Computed values

[PBEsol on rescaled r2SCAN geometries] RuSi (ruthenium monosilicide) (Pm-3m), chlorine trapped by the silicon vacancy (remark: not checked against measurements; the small cell strains the interstitial, raising its energy): log10 of the vacancy concentration per host atom required to trap 50% of the Cl at 100 °C = -73.9, log10 of the vacancy concentration per host atom required to trap 50% of the Cl at 400 °C = -41.1, log10 of the vacancy concentration per host atom required to trap 50% of the Cl at 800 °C = -25.9